| Formula | Symmetry | Functional | Bulk modulus [GPa] |
|---|---|---|---|
| VW₂N₃ | R32, No. 155 | HSE | 411 |
| Hf2GeSb3 | P-4m2 | GGA-PBEsol | 103 |
| Sc2SeO | R-3m | HSE | 123 |
| K₄ICl₇ | P1, No. 1 | r²SCAN | 11 |
| Mo₃Ni | Pm3̄n, No. 223 | EAM (force field) | 199 |
| Rb₂SF₄Br₂ | I4/mmm, No. 139 | vdW-DF3-opt2 | 18 |
| Cd₂In₃AlO₈ | R3̄m, No. 166 | PET-OMAD-S (machine-learned potential) | 142 |
| MgScIrRh | F4̄3m, No. 216 | GGA-PBEsol | 157 |
| YSc₂InN | P4/mmm, No. 123 | PET-OMAD-S (machine-learned potential) | 101 |
| MnRhCoSi | F4̄3m, No. 216 | MACE-MPA-0 (machine-learned potential) | 206 |
| Cd2ZnSeTe2 | I-4m2 | Stillinger-Weber (force field) | 49 |
| Cs₃KI₄ | Cmmm, No. 65 | PET-MAD-S 1.6 (machine-learned potential) | 9 |